Computed values

S (R-3) | HSE06 | theoretical VBM–CBM gap 2.70 eV; vs lab value: S (native sulfur, Fddd): band gap 2.6 eV (approximate)
NiSn$_{2}$Te$_{3}$ (Cm, No. 8) | r2SCAN+rVV10 | ρ 6.67 g/cm3 | energy above the convex hull of competing phases 33 meV per atom | atomization energy per atom 3.47 eV per atom | Fermi-level density of states 0.32 per eV per atom